Simulation summary

amorphous MoO3 with 4.1 OH per nm² (a model of molybdenum's native oxide), carrying the product of Mo(CO)6 → Mo(CO)5* + CO, H2 adsorbed, 1.46 nm² cell by r2SCAN+rVV10 (remark: one patch of a glass that a learned potential made; the precursor's own reaction is doubtful) -> shortest H(molecule)–H(surface) distance 2.11 Å, adsorbate net charge from Bader analysis 0.01 e
low-density amorphous InGaZnO$_4$ (4.75 g/cm³), O atom (bonded to 2 In and 1 Ga; 3.20 Å from the defect) at an O vacancy (charge 0; the missing O was bonded to 1 In and 2 Ga; nearest metals In at 1.6 Å, Ga at 1.6 Å, Ga at 2.5 Å, Ga at 3.3 Å and Ga at 3.6 Å) by LAK on r2SCAN geometries (remark: such values missed their lab check; a learned potential made the glass; includes a lasting rearrangement of the glass) -> oxygen-17 quadrupolar coupling C_Q 5.02 MHz